Mg2Si in Fm-3m / DD-RSH-CAM / calculated energy band gap 0.54 eV; vs experiment: band gap = 0.77 eV (antifluorite, 0 K, indirect)
CsPbCl3 in P-1 / HSE / calculated energy band gap 4.56 eV